compound	symmetry	theory	σSH (HSE06) [ħ/e S/cm]	SHC for spin along the spin-current direction (HSE06) [ħ/e S/cm]
La2Ir2Cd	C2/c	HSE06, intrinsic part, bands filled at 300 K	154	124